DFT results

formula; theory; result
interface of Si0.71875Ge0.21875Sn0.0625 with Ge grown on Ge(110); HSE06 with spin–orbit coupling; "conduction band offset (Ge relative to Si0.71875Ge0.21875Sn0.0625) 0.238 eV; valence band offset (Si0.71875Ge0.21875Sn0.0625 relative to Ge) -0.392 eV; calculated bandgap of Si0.71875Ge0.21875Sn0.0625 0.870 eV; calculated bandgap of Ge 0.716 eV"
rhombohedral NaYS2(10-14)/tetragonal SnO2(100) heterostructure; r2SCAN+rVV10 with HSE06 band edges; "valence band offset (NaYS2 relative to SnO2) 2.46 eV; conduction band offset (NaYS2 relative to SnO2) 2.79 eV"